Calculated properties

Formula  Symmetry  Functional  Bulk modulus [GPa]
monoclinic Rh₄Y₃CeP₄  C2  PET-OMat-S (machine-learned potential)  136